Compound & Symmetry & Functional & Result \\
\hline
ZnSn$_{5}$O$_{6}$ & Pmm2 & r2SCAN+D3(BJ) & unit-cell parameter a 3.795 angstrom; lattice constant b 11.43 angstrom; c 4.738 angstrom; mass density 6.101 g/cm³; mean NN distance 2.136 angstrom; d$_{min}$(Zn–first shell) 1.978 angstrom \\
AlInO$_{3}$ & Cm & r²SCAN & unit-cell parameter a 12.07 angstrom; lattice constant b 3.135 angstrom; c 5.908 angstrom; mass density 5.671 g/cm³; mean NN distance 1.892 angstrom; β angle of the conventional unit cell 95.98 deg \\